{"formula": "amorphous Si3N4 with 4.3 NH2 and 4.3 NH per nm²", "case": "reaction [C4H10O3Si]H* + HfCp(NMe2)3 → [C4H10O3Si]Hf(C5H5)(NMe2)2* + HNMe2 (HfCp(NMe2)3 = (cyclopentadienyl)tris(dimethylamido)hafnium) at a full inhibitor layer of butyltrihydroxysilane (bound by Si(nBu)(OH)3 + NH2* → SiC4H11O3* + NH3; 3.4 per nm²), less one molecule per cell,, 1.16 nm² cell, gas at 10 Pa", "xc": "transition-state theory on r²SCAN+rVV10", "remark": "not checked against measurements; its edge-sharing tetrahedra may be unusually reactive; one patch of a glass that a learned potential made; the reference layer relaxed to a lower form; the slab has a lower form; with estimated vibrations", "log10 of the prefactor of the reaction from the adsorbed state in s⁻¹ (250 °C)": 11.2, "log10 of the rate constant of the reaction from the adsorbed state in s⁻¹ (250 °C)": 11.6, "log10 of the reverse rate constant in s⁻¹ (250 °C)": 7.5, "log10 of the reaction probability per collision (250 °C)": 0.0}
{"formula": "amorphous 2:1:1 indium-gallium-zinc oxide", "case": "O atom (bonded to 1 In and 2 Ga; 3.17 Å from the defect) at an O vacancy holding two H (charge 0; as two H on metals; the missing O was bonded to 4 In; nearest metals In at 1.9 Å, In at 2.4 Å, In at 2.6 Å, In at 3.5 Å and In at 3.6 Å)", "xc": "r²SCAN", "remark": "not checked against measurements; a learned potential made the glass; includes a lasting rearrangement of the glass; with the core hole its sign may differ", "initial-state O 1s binding-energy shift (relative to its element's mean in the defect-free film) [eV]": 0.62, "initial-state O 1s binding-energy shift (relative to the same atom without the defect) [eV]": 0.18}
{"formula": "gaseous ZrCpMe2⁺", "case": "singlet, cation of: (cyclopentadienyl)dimethylzirconium", "xc": "ωB97X-D3(BJ)", "Hirshfeld charge on the Zr atom [e]": 0.90, "Hirshfeld charge on the cyclopentadienyl ligand [e]": 0.26, "Hirshfeld charge on each methyl ligand [e]": -0.08}
{"formula": "amorphous InGaZnO4 with a low mass density of 5.24 g cm⁻³", "case": "O atom (bonded to 2 In and 1 Zn; to 2 In, 1 Ga and 1 Zn without the defect; 3.63 Å from the defect) at an O vacancy holding one H (charge -1; as H on metal; the missing O was bonded to 2 Ga and 1 Zn; nearest metals Zn at 1.5 Å, Ga at 1.7 Å, Ga at 2.1 Å, In at 3.3 Å and In at 3.8 Å)", "xc": "HSE06 on r²SCAN geometries", "remark": "such values missed their lab check; a learned potential made the glass; metals trap two of the electrons, and in HSE06 such forms are almost never as stable as charge +1", "quadrupole coupling C_Q of ¹⁷O [MHz]": 3.55}
{"formula": "molybdenum mononitride", "sg": "Pnma", "case": "interstitial Ni atom", "xc": "RPBE on r²SCAN geometries", "remark": "not checked against measurements; the perfect host can distort, which makes this less sure", "solution energy (against bulk Ni) [eV]": 4.47}
{"formula": "bare Ru(0001) versus methylated amorphous SiO2 (a model of SiOCH), with 2.8 Si-CH3 and 1.4 OH per nm²", "case": "initial uptake of tricarbonyl(1,3-cyclohexadiene)ruthenium after the inhibitor trimethoxy(propyl)silane (100 Pa; a full layer wherever it stays), precursor at 10 Pa", "xc": "transition-state theory on r²SCAN+rVV10 (no better than guessing on published processes)", "remark": "this method missed its lab check on sticking probabilities; first steps on ideal surfaces, not a film's selectivity; one patch of a glass that a learned potential made; the limits are for a further step that takes 1 s or no time; the slab may have a lower form; this approach missed its lab check on selectivity; uptake on Ru(0001) is rough", "lower limit of log10 of the uptake rate on Ru(0001) over that on SiOCH (150 °C)": 0.0, "lower limit of log10 of the uptake rate on Ru(0001) over that on SiOCH (250 °C)": 0.1, "lower limit of log10 of the uptake rate on Ru(0001) over that on SiOCH (350 °C)": 0.2, "upper limit of log10 of the uptake rate on Ru(0001) over that on SiOCH (150 °C)": 1.0, "upper limit of log10 of the uptake rate on Ru(0001) over that on SiOCH (250 °C)": 2.1, "upper limit of log10 of the uptake rate on Ru(0001) over that on SiOCH (350 °C)": 1.7}
{"formula": "amorphous 10:1:1 indium-gallium-zinc oxide", "case": "In atom (bonded to 6 O; to 5 O without the defect; 4.00 Å from the defect) at an O vacancy holding one H (charge -1; as H on metal; the missing O was bonded to 3 In; nearest metals In at 2.1 Å, In at 2.2 Å, In at 2.3 Å, In at 2.6 Å and In at 3.6 Å)", "xc": "r²SCAN", "remark": "such values missed their lab check, which had only other elements; a learned potential made the glass; it may ionize in a larger cell; metals trap two of the electrons, and in HSE06 such forms are almost never as stable as charge +1", "quadrupole coupling C_Q of ¹¹⁵In [MHz]": 236, "field-gradient asymmetry η": 0.88}
{"formula": "the gas-phase reaction BiHCl2 → BiCl2 + H", "xc": "a collision-limit estimate on ωB97M-V//PBE0-D3(BJ)", "remark": "not checked against measurements", "log10 of an upper bound on the high-pressure rate constant in s⁻¹ (200 °C)": -7.9, "log10 of an upper bound on the high-pressure rate constant in s⁻¹ (300 °C)": -3.7, "log10 of an upper bound on the high-pressure rate constant in s⁻¹ (400 °C)": -0.7}